{"formula": "amorphous HfO2 surface at a coverage of 6.7 OH per nm²", "case": "O atom (bonded to C) of intact adsorbed CO, θ = 0.84 nm⁻²", "xc": "r2SCAN on r2SCAN+rVV10 geometries", "remark": "one small patch, and a learned potential made the glass; less sure, as electrons probably drifted into a level that the hole pulls down", "O Bader charge (core-hole state, incl. hole charge) [e]": -0.67, "increase in the adsorbate's Bader electron population with the core hole (an overestimate of the charge transfer)": 0.54}
{"formula": "amorphous SiO2 with 4.1 OH per nm²", "case": "O atom (bonded to C and Hf, and to Si of the surface) of intact adsorbed Hf(OMe)4, coverage 0.69 per nm²", "xc": "r2SCAN on r2SCAN+rVV10 geometries", "remark": "one small patch, and a learned potential made the glass; the surface is metastable, as it has a lower form", "ground-state Bader charge of O [e]": -1.32, "O Bader charge (core-hole state, incl. hole charge) [e]": -0.77, "increase in the adsorbate's Bader electron population with the core hole (an overestimate of the charge transfer)": 0.14}
{"formula": "hydroxylated α-Al2O3(0001), with 15.3 bridging OH per nm²", "case": "surface O atom (bonded to H and Al, and to Ta of the adsorbate; donating an H bond to O; 0.8 Å above the adsorbate-free surface's top heavy atom) beside intact adsorbed TaCl5, coverage 0.73 per nm²", "xc": "r2SCAN on r2SCAN+rVV10 geometries", "remark": "a bond of the surface opens", "ground-state Bader charge of O [e]": -1.34, "O Bader charge (core-hole state, incl. hole charge) [e]": -0.86}
{"formula": "monoclinic zirconia", "sg": "No. 14", "case": "C_i center, charge +2, atom: O with 1 C at 1.31 Å and 3 Zr at 2.27 to 2.50 Å, 1.3 Å from the defect", "xc": "DFT (r2SCAN)", "ground-state Bader charge of O [e]": -1.31, "Bader charge difference Δq of O (defective minus pristine crystal) [e]": -0.01}
{"formula": "monoclinic InGaZnO4 (IGZO)", "sg": "No. 10", "case": "O_i-W_In associate, Ga and Zn ordered in rows, charge +3, on the In site with 6 O at 2.17 to 2.23 Å and the O site with 1 Ga at 1.94 Å and 3 In at 2.21 to 2.23 Å, atom: O with 1 O at 1.44 Å and 1 W at 2.01 Å, part of the defect", "xc": "DFT (r2SCAN)", "ground-state Bader charge of O [e]": -0.60}
{"formula": "distorted cubic TaN(100) without adsorbates", "case": "O atom (in OH; bonded to H, and to Ta of the surface) of reacted acetylacetone (enol) (split into C5H7O (on Ta) and OH (on Ta)), θ = 0.65 nm⁻²", "xc": "r2SCAN on r2SCAN+rVV10 geometries", "remark": "the thin slab distorts; the surface is metastable, as it has a lower form; other products may be lower", "ground-state Bader charge of O [e]": -1.21, "O Bader charge (core-hole state, incl. hole charge) [e]": -0.86, "increase in the adsorbate's Bader electron population with the core hole (an overestimate of the charge transfer)": 0.59}
{"formula": "H-terminated Si(100)-(2×1) (one H per dimer atom)", "case": "O atom (in ClMoO2; bonded to Mo; one of 2 alike) of the adsorbed product of the step Si-H* + MoO2Cl2 → Si-MoO2Cl* + HCl, θ = 0.85 nm⁻²", "xc": "r2SCAN on r2SCAN+rVV10 geometries", "remark": "the product may have lower forms", "ground-state Bader charge of O [e]": -0.82}
{"formula": "clean NiAl(110)", "case": "O atom (bonded to C and Si) of intact adsorbed Si(OEt)4, θ = 1.08 nm⁻²", "xc": "r2SCAN on r2SCAN+rVV10 geometries", "remark": "partly dissociated, with a bond stretched by over 18%", "ground-state Bader charge of O [e]": -1.38}
{"formula": "OH-terminated bixbyite Y2O3(111) with a bridging OH density of 3.1 nm⁻²", "case": "surface O atom (bonded to Y, and to Mo of the adsorbate; 1.0 Å above the adsorbate-free surface's top heavy atom) beside the adsorbed product of the step O-H* + MoO2Cl2 → O-MoO2Cl* + HCl, θ = 0.52 nm⁻²", "xc": "r2SCAN on r2SCAN+rVV10 geometries", "remark": "the product may have lower forms", "ground-state Bader charge of O [e]": -1.00}
{"formula": "HfZrO4", "sg": "Pc", "case": "vacancy of O next to a vacancy of O, polar orthorhombic phase, Hf and Zr in alternate (001) planes, charge -2, on the O site with 2 Hf at 2.04 to 2.13 Å and 1 Zr at 2.17 Å and the O site with 2 Hf at 2.13 to 2.25 Å and 2 Zr at 2.13 to 2.26 Å", "xc": "DFT (r2SCAN)", "remark": "the vacancy's electrons may be shared out unevenly", "O Bader charge (one atom, 2.9 Å from the defect center) [e]": -1.37, "Hf Bader charge (one atom, 2.9 Å from the defect center) [e]": 2.30, "O Bader charge (one atom, 3.1 Å from the defect center) [e]": -1.37, "Zr Bader charge (one atom, 3.2 Å from the defect center) [e]": 2.39, "Hf Bader charge (one atom, 3.2 Å from the defect center) [e]": 2.11, "O Bader charge (one atom, 3.3 Å from the defect center) [e]": -1.34}
{"formula": "hydroxylated (111) surface of MgO with a bridging OH coverage of 13.1 nm⁻²", "case": "surface O atom (bonded to H and 3 Mg, and to O of the adsorbate; donating 2 H bonds to O; 0.2 Å above the adsorbate-free surface's top heavy atom) beside adsorbed atomic O, θ = 1.09 nm⁻²", "xc": "r2SCAN on r2SCAN+rVV10 geometries", "remark": "at best metastable, as a reacted form is lower", "ground-state Bader charge of O [e]": -0.95}
{"formula": "gaseous bis(1-dimethylamino-2-methyl-2-propoxo)germanium (Ge(dmamp)2)", "case": "O atom (bonded to C and Ge; O-C 1.41 Å, O-Ge 1.88 Å), molecule in vacuo", "xc": "r2SCAN on r2SCAN+rVV10 geometries", "ground-state Bader charge of O [e]": -1.22, "O Bader charge (core-hole state, incl. hole charge) [e]": -0.72}